Computed values

Formula & Symmetry & Case & Method & ⁶⁹Ga quadrupolar coupling constant C$_{Q}$ [MHz] & Voronoi spin population of the atom [electrons] \\
\hline
beta-Ga2O3 & C2/m & Tc on Ga's site, charge +2, spin 1, on the Ga site with 6 O at a mean 2.00 Å, about C1 symmetry, nucleus: Ga with 6 O at 1.91 to 2.16 Å, 3.14 Å from the atom with the most spin & PBEsol on HSE06 geometries & 13.2 & 0.012 \\
gallium mononitride (GaN) & - & pair made of a Li-for-Ga substitution and an O-for-N substitution, charge 0, spin 1/2, about Cs symmetry, nucleus: Ga with 4 N at 1.93 to 1.95 Å, 1.94 Å from the atom with the most spin & DD-PBE0 on HSE06 geometries & 11.7 & -0.004 \\